DFT results

1. interstitial N in the coincidence interface between Ta-terminated WC-type TaN(0001) and Si-terminated CoSi₂(111), Γ = 1/0.86 atoms/nm², 7:12 interface supercell, twisted by 10.9°, TaN lattice strained -2.2% and -2.2%: r2SCAN meta-GGA (remark: not checked against measurements; an idealized interface, with no sites tried inside the TaN; the conductor would break within itself first) free-surface segregation energy from its most stable form, which pushes one Co off its site into an interstice, in bulk CoSi2 (negative if bound) (solute on the CoSi2 fracture surface) -1.33 eV